DFT results

orthorhombic Sn₂Cu₃Pd₃ [Pmm2, orthorhombic] by TASK -> mean density of states in a window of roughly ±0.4 eV centred on EF 0.323 states/eV per atom
Fe2Pt9Zn [P4/mmm], neutral Pt vacancy (site 1 of 4), 48-atom cell by r2SCAN+rVV10 -> mean density of states in a window of roughly ±0.4 eV centred on EF 0.678 states/eV per atom, spin polarisation in the vicinity of the Fermi level -5.93 %, cell spin magnetic moment 37.46 μB, highest spin moment of any atom 3.581 μB
orthorhombic WMg₃N₃ [Cmcm, orthorhombic], O_N center (site 1 of 2), 8.33% O substitution by DFT (PBEsol) -> mean density of states in a window of roughly ±0.4 eV centred on EF 0.203 states/eV per atom
orthorhombic PtPdMg₄H₈ [Cmmm, orthorhombic] by TM -> mean density of states in a window of roughly ±0.4 eV centred on EF 0.097 states/eV per atom